Compound	Space group	Case	Functional	Remark	Result
PdFe$_{7}$	R$\bar{3}$m, #166	-	PBEsol	-	compression modulus 175 GPa
HfMg$_{6}$O$_{8}$	Fm$\bar{3}$m, #225	-	DD-RSH-CAM	-	calculated E$_{gap}$ 8.18 eV
TiSrBaTe$_{2}$Se$_{2}$	P2$_{1}$, #4	-	GLLB-SC	-	calculated E$_{gap}$ 2.62 eV
SnGe$_{8}$Pb$_{3}$	Pmm2, #25	at 0.5 GPa	r²SCAN	-	volume 27.9 Å³/atom
ordered Ga$_{0.75}$Al$_{0.25}$P$_{0.5}$As$_{0.5}$	Fmm2, #42	-	PET-OMat-S (machine-learned potential)	-	volume 22.2 Å³/atom
ordered Cd$_{0.25}$Hg$_{0.75}$Se	P$\bar{4}$3m, #215	-	HSE06	doubtful: it includes the strain energy of another functional's geometry	ΔH$_{mix}$ relative to CdSe (F$\bar{4}$3m) and HgSe (F$\bar{4}$3m) 7.885 meV per atom
Mo$_{2}$AgLaO$_{8}$	I$\bar{4}$, #82	+3% biaxial strain in the (001) plane	HSE06	-	calculated lowest direct band-gap energy E$_{dir}$ 4.087 eV
RuMn$_{2}$C$_{6}$As$_{6}$	P$\bar{3}$1m, #162	-	N12	-	largest on-site spin moment 3.748 μB
Cu$_{2}$Sc$_{2}$Sr$_{3}$O$_{5}$Te$_{2}$	I4/mmm, #139	-	HSE06	-	calculated E$_{gap}$ 2.76 eV
LaTlSTe	R3m	-	PBE0	-	calculated E$_{gap}$ 2.75 eV
Y2RuCo3	R-3m	-	MACE-MPA-0 (machine-learned potential)	-	volume 16.2 Å³/atom
AuRb$_{2}$Cs$_{3}$Sb$_{2}$	R$\bar{3}$m, #166	-	PBEsol	-	conduction-band effective mass 0.20 m₀
2H delafossite AlAgO$_{2}$	-	+1.5% uniaxial strain along [1-100]	HSE06	-	calculated lowest direct band-gap energy E$_{dir}$ 4.141 eV
HgAgCuGeS$_{4}$	I$\bar{4}$, #82	-	PBEsol	-	calculated E$_{gap}$ 0.00 eV
AsAt$_{3}$	R$\bar{3}$, #148	-	LDA	-	conduction-band effective mass 0.36 m₀
GaBiO4	Cmmm	-	LDA	doubtful	min. optical phonon freq. at Γ (imag. as negative) 37.96 1/cm
AlTi$_{3}$	I4/mmm, #139	-	r²SCAN	-	near-Fermi-level density of states (DOS, window half-width ≈ 0.2 eV) 0.949 states/eV per atom; average Fermi velocity 2.264 10⁵ m/s; unscreened plasma energy averaged over polarisation directions 3.256 eV; free-carrier plasma energy in the ab plane 3.661 eV; direction-averaged ρλ 13.77 10⁻¹⁶ Ω m²; in-plane ρ$_{0}$ × λ (⊥ c) 11.02 10⁻¹⁶ Ω m²
V$_{3}$Zr$_{3}$C$_{5}$N	P4/mmm, #123	-	mTASK	doubtful	spin polarization P close to the Fermi level 67.47 %
ordered Si$_{0.25}$Ge$_{0.75}$C	P$\bar{4}$3m, #215	-	HSE06	-	calculated E$_{gap}$ 2.53 eV
NbTiLa$_{2}$Ge$_{2}$	P$\bar{4}$m2, #115	-	HISS	without LO-TO splitting	maximum zone-center phonon frequency (no LO-TO splitting) 274 1/cm
AlMn$_{2}$Mo	Fm$\bar{3}$m, #225	-4.5% biaxial strain in the (001) plane	LAK	doubtful	near-Fermi-level density of states (DOS, window half-width ≈ 0.2 eV) 0.399 states/eV per atom; average Fermi velocity 3.507 10⁵ m/s; spin polarization P close to the Fermi level -22.07 %; largest on-site spin moment 3.632 μB; strain energy per atom 25.41 meV per atom; average in-plane stress (tensile positive) -5.754 GPa
Sr2CaMgO4	Cmmm	-	RPA@r²SCAN	doubtful: the cell and its end members may not have kept one structure	ΔH$_{mix}$ relative to Ca$_{3}$MgO$_{4}$ (Cmmm) and Sr$_{3}$MgO$_{4}$ (Cmmm) 60.29 meV per atom
In$_{3}$PAsSb	Cm, #8	-	optPBE-vdW	-	formation energy per atom -0.16 eV atom⁻¹
Mg3ZnO4	P-6m2	at 1.5 GPa	PET-MAD-S 1.6 (machine-learned potential)	-	mean κ$_{lat}$ (T = 300 K) 33.95 W/(m K); lattice thermal conductivity κ$_{⊥}$ (normal to c) at 300 K 29.12 W/(m K); lattice thermal conductivity in the c direction at 300 K 43.62 W/(m K); direction-averaged lattice contribution to the thermal conductivity at 300 K with every element isotopically pure 35.69 W/(m K)